Computed values

* octafluorocyclobutane adsorbed on amorphous Al2O3 with 7.2 F per nm², 0.90 intact molecules per nm²: r2SCAN+rVV10 (remark: one small patch, and a learned potential made the glass; the surface is metastable, as it has a lower form) total Bader charge summed over the adsorbate atoms, net of nuclear charge -0.02 e, vacuum level shift upon adsorption -0.51 eV